Calculated properties

[DFT (r2SCAN)] GaCrRh2 (P4/mmm, tetragonal): plasma energy = 3.39 eV, √⟨v_F²⟩ = 3.27 ×10⁵ m/s, ρ0 × λ = 15.1 ×10⁻¹⁶ Ω m², minimum plasma frequency = 3.27 eV, Drude plasma energy (maximum over directions) = 3.63 eV, resistivity–mean free path product along the best axis = 14.6 ×10⁻¹⁶ Ω m²
[DFT (r2SCAN)] Y8SiSe3S4 (R-3m, rhombohedral): plasma energy = 3.69 eV, √⟨v_F²⟩ = 5.78 ×10⁵ m/s, ρ0 × λ = 22.6 ×10⁻¹⁶ Ω m², minimum plasma frequency = 3.44 eV, Drude plasma energy (maximum over directions) = 3.80 eV, resistivity–mean free path product along the best axis = 21.2 ×10⁻¹⁶ Ω m²